[r2SCAN+U] calcium ferrite (CaFe2O4), evaluated at temperature T = 300 K: cubic forces at classical thermal displacements percent of harmonic = 15, four phonon percent of heat carrying phonons scattering = 5, tunnelling percent of conductivity = 9
[r2SCAN+rVV10 and r2SCAN] YAg3Te3 (yttrium silver telluride) [#148]: electron Frohlich coupling = 0.533, electron polaron binding = 9.9 meV, electron polaron mass = 0.22 m_e, hole Frohlich coupling = 0.703, hole polaron binding = 13 meV, hole polaron mass = 0.51 m_e
[r2SCAN and r2SCAN+rVV10] HgCd3Te4 [P-43m]: largest Pockels coefficient = 10.8 pm/V, largest n3r = 282 pm/V, largest n3r over the permittivity along the field = 21.3 pm/V, refractive index = 2.961
[r2SCAN+rVV10] 2H-molybdenum sulfoselenide [#186]: mean phonon frequency (Mo) = 239 cm-1, mean phonon frequency (Se) = 193 cm-1, mean phonon frequency (S) = 314 cm-1